cubic Co4 Hf1 Zr1 in F-43m, cubic by r2SCAN -> ΔE_f -0.24 eV per atom
monoclinic Cs1 F2 I1 Tl2 in P2_1/m, monoclinic by r2SCAN+rVV10 -> calculated smallest direct gap 3.50 eV, calculated band gap with SOC 3.11 eV